First-principles data

formula	symmetry	theory	formation energy [eV per atom]	observed
CaLuO2(NO2)	Cmm2	HSE06	-2.17	-
La$_{4}$O$_{4}$Se$_{3}$	Amm2	HSE06	-3.01	-
Sc$_{3}$GeB	Pm$\bar{3}$m	PBE	-0.53	-
Cu$_{6}$CdO$_{8}$	Fm$\bar{3}$m	r2SCAN	-0.75	-
K$_{3}$MnTe$_{4}$Br	I4/mcm	PBE	-0.69	-
NiMn12Cl21F5	P1	r2SCAN+U+rVV10	-1.80	-
LuMg	Fd-3m	r2SCAN	0.09	-
SnI$_{2}$F$_{2}$	Cmce	r2SCAN+rVV10	-1.53	-
Ra2YBiO6	Fm-3m	r2SCAN	-2.62	-
SrSi(BO$_{3}$)$_{2}$	R$\bar{3}$	PBE	-2.66	-
UNiGe	Pnma	r2SCAN	-0.52	-
TiCo$_{7}$	Fm$\bar{3}$m	r2SCAN	-0.05	-
FeSnSe2	P21/m	PBE	-0.33	-
cesium perrhenate	I4$_{1}$/a	PBE	-1.96	CsReO4 (Pnma): formation enthalpy -1076 kJ/mol, or -1.859 eV/atom (298 K)
Cs$_{2}$AgZnF$_{6}$	P4$_{2}$/mnm	r2SCAN	-2.42	-
LiU$_{3}$Sb$_{5}$	P6$_{3}$/mcm	r2SCAN+rVV10	-0.62	-